r²SCAN run on CoTa3S6 (P6322) finished: dNN(Co–S) = 2.41 Å, dNN(Ta–S) = 2.47 Å
r²SCAN run on Ca2AuZn (Amm2, No. 38) finished: dNN(Au–Zn) = 2.66 Å, dNN(Ca–Zn) = 3.13 Å, dNN(Ca–Au) = 3.15 Å